DFT results

r2SCAN+D3(BJ)-ATM predicts that Al$_{4}$InP$_{5}$ (100) (I-4) (8.8 Å thin film) has an ionization energy of 5.80 eV.

PBEsol+D3 gives chalcopyrite ZnSiP$_{2}$ a theoretical width of the largest electronic gap close to E$_{F}$ of 1.206 eV and a theoretical highest occupied to lowest unoccupied eigenvalue gap of 1.206 eV. Experimentally, ZnSiP2 (I-42d) has a band gap of 2.1 eV (chalcopyrite).

rMS-RPBEl predicts that AgAu$_{4}$ (110) (C2/m) (6.9 Å thin film) has a density of states within about 0.2 eV of the Fermi energy of 0.284 states/eV per atom.

r2SCAN+D3(BJ) gives Ge3SSe5 (P31m) (remark: doubtful: two programs disagree under rev-vdW-DF2) a cell parameter along the c axis of 6.090 angstrom.

r2SCAN+D3(BJ) gives ZnCd$_{2}$S$_{2}$Te (11-20) (P3m1) (8.3 Å thin film) an ionization energy of 5.66 eV.

OFR2 predicts that Br incorporated on the Te sublattice (Br$_{\mathrm{Te}}$) (site 1 of 2) in Bi$_{3}$Y$_{8}$SbTe$_{4}$ (R-3m) (substituted fraction x = 1/8) (remark: doubtful: it includes the strain energy of another functional's geometry) has a ΔE$_{sub}$ of 0.74 eV.

DFT-HSE06 gives SnIn$_{15}$La$_{8}$Ca$_{4}$Sr$_{4}$ (R3m) a density of states within about 0.4 eV of the Fermi energy of 0.532 states/eV per atom.

DFT-PBEsol gives neutral Al on the La site (Al$_{\mathrm{La}}$) in AlLa$_{3}$O (Pm-3m) (40 atoms per supercell) a density of states within about 0.4 eV of the Fermi energy of 0.706 states/eV per atom.

DFT-r2SCAN predicts that a neutral missing Zr atom (v$_{\mathrm{Zr}}$) in Al$_{2}$Ta$_{3}$ZrC$_{2}$ (P3m1) (relative to the pure elements, supercell of 32 atoms) has a formation enthalpy of 4.29 eV.

DFT-r2SCAN predicts that AlTa$_{2}$ (001) (I4$_{1}$/amd) (19.4 Å thin film) has a theoretical E$_{gap}$ of 0.00 eV. As measured, bulk AlTa2 (P42/mnm) has a band gap of 0 eV (metallic, no gap).

WC predicts that Au$_{8}$Pd (110) (I4/mmm) (6.1 Å thin film) has a work function of 5.00 eV.

DFT-r2SCAN predicts that GaInPSb (100) (Pmm2) (6.3 Å thin film) has an electron affinity of 4.60 eV.

DFT (LDA) gives Zn$_{2}$CdSSe$_{2}$ (I-4m2) (remark: doubtful: it includes the strain energy of another functional's geometry) a formation energy of -0.62 eV/atom.

DFT-PBEsol gives a (100)-oriented film of Ni$_{3}$Sr$_{2}$ (approximately 8 Å thick, with Ca on the outermost Sr sites) a net spin moment of 0.14 μB/atom.

DFT-r2SCAN predicts that Al$_{10}$CuNiMo$_{4}$ (Pmmm) has an a-axis length of 3.748 angstrom, a lattice parameter b of 7.499 angstrom and a cell parameter along the c axis of 8.206 angstrom.

DFT-PBEsol predicts that neutral Sr on the Mg site (Sr$_{\mathrm{Mg}}$) in Al$_{8}$MgSr$_{3}$ (R3m) (relative to the pure elements, supercell of 48 atoms) has a formation enthalpy of -1.05 eV.